First-principles data

BaAl2ZrO6 in P4/mmm, #123 was studied in MACE-MPA-0 (machine-learned potential), where its heat of formation equals -2.96 eV/atom. Within MS-B86bl, PdSiS in Pca2_1, #29 is found to have a heat of formation of -0.45 eV/atom. Within r²SCAN, Pd3Sb2 in Ibam, #72 is found to have a heat of formation of -0.43 eV/atom. Cu2ZnGeS2Te2 in C2 was studied in SevenNet-l3i5+D3(BJ) (machine-learned potential), where its heat of formation equals -0.29 eV/atom. NiBi2O6 in P42/mnm (spins ferromagnetic) was studied in GGA-PBEsol (remark: doubtful), where its heat of formation equals -0.89 eV/atom. Within MS2, PbZn2SeTe2 in P3m1, #156 (remark: doubtful: it includes the strain energy of another functional's geometry) is found to have a heat of formation of -0.31 eV/atom. Within GGA-PBEsol, Ru4Rh2NiAl7 in C2/m is found to have a heat of formation of -0.82 eV/atom. C4H10N4S2 in P21/c was studied in OFR2 (remark: doubtful: it includes the strain energy of another functional's geometry), where its heat of formation equals -0.10 eV/atom. Within SCAN+rVV10, PbHg3Te4 in R3m, #160 (remark: doubtful: it includes the strain energy of another functional's geometry) is found to have a heat of formation of -0.11 eV/atom. Within mBEEF, RbPrTe2 in R-3m (remark: doubtful: it includes the strain energy of another functional's geometry) is found to have a heat of formation of -1.62 eV/atom. Zn5SeTe4 in I-4m2, #119 was studied in HSE06, where its heat of formation equals -0.66 eV/atom. Within r²SCAN, NbNiNO in P4/nmm, #129 is found to have a heat of formation of -0.83 eV/atom. Within LDA, TaTiN in P4/nmm, #129 (remark: doubtful: it includes the strain energy of another functional's geometry) is found to have a heat of formation of -1.04 eV/atom. Within MACE-MPA-0 (machine-learned potential), RuCo3NiAg3 in P1, #1 (ordered, space group P1, 53% unlike pairs) is found to have a heat of formation of 0.34 eV/atom. Within vdW-DF-C09, In2CuAu3Sn3 in P3m1, #156 is found to have a heat of formation of -0.04 eV/atom. Within r²SCAN, CuClI in P-1, #2 (ordered, space group P-1, 62% unlike pairs) (remark: doubtful: it includes the strain energy of another functional's geometry) is found to have a heat of formation of -0.48 eV/atom.